Formula & Space group & Theory & Result \\
\hline
KLaS2 (potassium lanthanum sulfide) & R-3m & PET-OMAD-S (machine-learned potential) & Hill-averaged shear modulus G_H 19.30 GPa; polycrystalline Young's modulus (Hill) 49.25 GPa; Hill-averaged Poisson ratio 0.276; longitudinal wave speed c_L in a polycrystal 4.186 km s⁻¹; transverse sound velocity v_t of the polycrystalline aggregate 2.330 km s⁻¹; elastic-constant Debye temperature T_D 253.6 K \\
CuAu-ordered AlGaAs2 & P-4m2 & PET-OMAD-S (machine-learned potential) & Hill-averaged shear modulus G_H 36.91 GPa; polycrystalline Young's modulus (Hill) 93.16 GPa; highest Γ-point phonon frequency of the simulation cell 358.3 cm-1; mixing energy relative to GaAs and AlAs in the F-43m structure 4.176 meV per atom; Hill-averaged Poisson ratio 0.262; longitudinal wave speed c_L in a polycrystal 5.055 km s⁻¹ \\